{"formula": "BaYSi2", "sg": "#63", "xc": "DFT-r2SCAN", "n(Ba 5p) per atom summed over filled states": 6.0, "occupied Ba 5p band center relative to the Fermi level [eV]": -14.05, "n(Y 4d) per atom summed over filled states": 2.2, "occupied Y 4d band center relative to the Fermi level [eV]": -2.28, "n(Si 3p) per atom summed over filled states": 3.2, "occupied Si 3p band center relative to the Fermi level [eV]": -3.03}
{"formula": "RbCaFe2Br8", "sg": "#2", "xc": "r2SCAN+U+rVV10", "n(Rb 4p) per atom summed over filled states": 6.0, "occupied Rb 4p band centre relative to the VBM [eV]": -10.19, "n(Fe 3d) per atom summed over filled states": 6.1, "occupied Fe 3d band centre relative to the VBM [eV]": -5.09, "n(Br 4p) per atom summed over filled states": 5.6, "occupied Br 4p band centre relative to the VBM [eV]": -2.38}